Simulation summary

According to HSE, interstitial chlorine in a monoclinic ZrO₂(010) stack between TiN(001) electrodes, enriched by 5.5 O per nm² (2.3 Å from the outermost atomic plane of the electrode at interface 1, 9.2×10¹³ cm⁻²) (remark: one site in one model) has an electron transfer to the electrode from the defect (QTAIM/Bader), number of electrons of -0.54 and a Bader effective charge of the Cl atom (negative = electrons gained) of -0.66 e.
At the GGA-PBEsol level, O interstitial in a stack of monoclinic HfO₂(010) between two Pt(111) electrodes (1.9 Å from the outermost atomic plane of the electrode at interface 1, 9.4×10¹³ cm⁻²) (remark: one site in one model) shows an electron transfer to the electrode from the defect (QTAIM/Bader), number of electrons of -0.84 and a Bader effective charge of the O atom (negative = electrons gained) of -1.11 e.